Crystal  Symmetry  System  Method  Remark  Result
cleavage of CH3CHCH* into CH3CCH* and H* on Al/Cu-terminated η2-CuAl(001) (setting with b shortest and a longest)  -  -  rev-vdW-DF2  not checked against measurements  reaction energy with each species adsorbed separately 0.20 eV
Pd  Fm-3m  P at a vacancy trap site, P next to 8 Pd  r²SCAN  run without spin, though r2SCAN would give the crystal moments  Bader charge on P 0.15 e; phosphorus atomic volume V from Bader partitioning 13.7 Å³
HfF4(100) surface with one added formula unit of HfF4  -  added Hf atom (originally bonded to 6 F) carrying 3 OCH3 (the surface has 3 F fewer), 1.52 nm² cell  r2SCAN+rVV10  -  Bader charge of the Hf atom 2.78 e; combined Bader charge of the ligands -1.82 e; outward displacement Δz of the hafnium atom 0.72 angstrom; shortest Hf–surface bond length 2.20 angstrom; remaining back-bond count of the Hf atom to the surface 2
monoclinic ZrO2  P21/c  La_Zr, net spin 2 μB at charge +1 and 1 μB at charge 0  HISS  the same atoms are lower as another defect; the host also self-traps holes; from an extrapolated curve; such barriers missed their lab check, and real ones can be far lower  height of the crossing point above the initial-state minimum in the configuration coordinate diagram, hole capture at q = 0 0.05 eV; Marcus hole-capture barrier, q = 0 0.06 eV
zinc-blende InP  F-43m  Cd on In's site next to Cd on In's site, charge -1, spin 1/2, about C2v symmetry, nucleus: In with 4 P at 2.55 to 2.56 Å, 10.54 Å from the atom with the most spin, mean of 2 alike  r2SCAN on HSE06 geometries  probably depends on the cell's size; rough, as it's sensitive to the k-mesh; the isotropic part lacks core polarization; in a test radical the isotropic part was over 25% off the all-electron value  indium-115 isotropic HFC constant -17.2 MHz; axial component of the ¹¹⁵In hyperfine tensor, (A∥ − a_iso)/2 1.93 MHz
a-SiO2 (4.1 OH/nm²)  -  band of the symmetric C-H stretch of CH3 bonded to Si (2 modes per cell) at the reacting site after the step O-H* + SiMe3(NEt2) → O-SiMe2(NEt2)* + CH4, 1.5 nm² cell  PBEsol  not checked against measurements; one small patch, and a learned potential made the glass; the product may have lower forms  IR band intensity per simulation cell (electric field along the surface normal) 2.9 km/mol
o-Hf0.5Zr0.5O2(100) on a-SiO2  -  added Al atom (bonded to 5 O at 1.81 to 1.88 Å; 2.0 Å into the orthorhombic Hf0.5Zr0.5O2 from the interface) at an O vacancy with 2 Al in place of Zr and Hf beside it (charge -2; 0.8 Å into the orthorhombic Hf0.5Zr0.5O2 from the interface) in a stack  PBEsol ΔSCF on HSE06 geometries  atoms' shifts narrowly missed their lab check; one small model of the interface; the alloy is an ordered stand-in; includes a wider rearrangement of the stack; atoms move off their sites  core-level Al 2p binding energy (from the valence band maximum of orthorhombic Hf0.5Zr0.5O2, calibrated to one measured line) 72.36 eV
Ni(CO)4 adsorbed on Ni/Si-terminated NiSi(111) precovered with 7.8 Ni per nm²  -  1.16 nm² cell  rev-vdW-DF2  an adsorbed state may be short-lived; it may split as it lands  minimum Ni(ads)-Ni(surf) bond distance 2.52 angstrom; shortest C-Ni distance (adsorbate C, surface Ni) 1.86 angstrom; shortest O-Ni distance (adsorbate O, surface Ni) 2.10 angstrom; longest Ni-C bond length in the adsorbate 1.96 angstrom; longest C-O bond length in the adsorbate 1.20 angstrom
monoclinic Ga2O3  -  V_Ga–H_i, on the Ga site with 4 O neighbours at a mean 1.84 Å, net spin 1 μB at charge +1 and 2 μB at charge 0, in a metastable form at charge +1  r²SCAN  may be a broken-symmetry spin state; one charge is never the lowest (negative U); the spin is unsure  generalized coordinate change ΔQ, charge states +1/0 2.20 amu^½ Å; largest atomic displacement between the +1 and 0 charge states 0.16 angstrom
Pb2ZrTiO6  R3m  Rh on Ti's site  HSE06  -  nearest-neighbor Rh-O distance (charge state -1) 2.02 angstrom; magnitude of the Rh displacement from its lattice site for defect charge -1 0.16 angstrom; nearest-neighbor Rh-O distance (charge state -3) 2.02 angstrom; magnitude of the Rh displacement from its lattice site for defect charge -3 0.79 angstrom
c-BN  -  W_i, neutral, 1e20 defects/cm³  HSE06 (partly with r2SCAN force constants) + T-matrix and Boltzmann transport  the same calculation in r2SCAN missed its lab check; from a small supercell, whose images affect the defect strongly  mean phonon-defect scattering rate at 3 THz (force-constant perturbation only) 2.8 ns⁻¹; mean phonon-defect scattering rate at 4 THz (force-constant perturbation only) 11 ns⁻¹; mean phonon-defect scattering rate at 6 THz (force-constant perturbation only) 100 ns⁻¹; mean phonon-defect scattering rate at 8 THz (force-constant perturbation only) 310 ns⁻¹; mean phonon-defect scattering rate at 12 THz (force-constant perturbation only) 370 ns⁻¹; mean phonon-defect scattering rate at 16 THz (force-constant perturbation only) 290 ns⁻¹
cubic BAs  F-43m  interstitial H, net spin 0 μB at charge +1 and 1 μB at charge 0  r²SCAN  such values missed their lab check  Franck–Condon energy EFC in final charge state +1, from the ground-state geometry of initial charge state 0 0.16 eV; Huang–Rhys factor S for relaxation in charge state +1 from the geometry of charge state 0 5.7; ħω_eff, charge state q = +1, along the +1/0 configuration coordinate 29 meV; Franck–Condon energy EFC in final charge state 0, from the ground-state geometry of initial charge state +1 0.21 eV; Huang–Rhys factor S for relaxation in charge state 0 from the geometry of charge state +1 6.7; ħω_eff, charge state q = 0, along the +1/0 configuration coordinate 31 meV
SiO2 on Si(110)  -  O atom (bonded to 3 Si at 1.75 to 1.81 Å; 2.5 Å from the defect's centre; 0.4 Å into the Si from the interface) at interstitial H (charge +1; 0.1 Å into the amorphous SiO2 from the interface) in a stack  PBEsol ΔSCF on HSE06 geometries  atoms' shifts narrowly missed their lab check; one small model of the interface; includes this model's interface dipole  oxygen 1s binding energy minus its average over the interior of the amorphous SiO2 lacking the defect 0.95 eV; O 1s initial-state shift with respect to the average binding energy in the interior of the amorphous SiO2 without the defect 2.36 eV; O 1s CLS, screening part (ref. mean line inside defect-free a-SiO2) -1.41 eV
OH-terminated amorphous Al2O3 (7.2 OH nm⁻²)  -  O atom (bonded to C and Hf, and to Al of the surface) of intact adsorbed Hf(MeCp)2Me(OMe), coverage 0.45 per nm²  r2SCAN+rVV10  one small patch, and a learned potential made the glass; the surface is metastable, as it has a lower form; a bond of the surface opens  d(O–C) 1.41 angstrom; d(O–Hf) 2.22 angstrom; d(O–Al_surf) 1.87 angstrom; vertical offset Δz from the highest non-H atom of the pre-adsorption surface 0.7 angstrom
bare Mo(110) surface  -  band of the up-and-down vibration of H bonded to three Mo (mixed with the in-plane vibration of H bonded to three Mo; one mode per cell) at the reacting site before the step C5H5* + H* → CpH (earlier: CpH dissociates at a bond to H), 1.1 nm² cell  rev-vdW-DF2  not checked against measurements  IR band intensity per simulation cell (electric field along the surface normal) 0.8 km/mol
the reaction (CH3)2NNH2* → N(CH3)2* + NH2* on Ru(0001) precovered with 1.3 dmpd per nm²  -  1.59 nm² cell, dmpd: 2,4-dimethylpentadienyl  r2SCAN+rVV10//rev-vdW-DF2  the same calculation in rev-vdW-DF2 missed its lab check on clean surfaces' barriers; any barrier to entering the layer is left out  apparent activation barrier, referenced to the gas-phase reactant -1.23 eV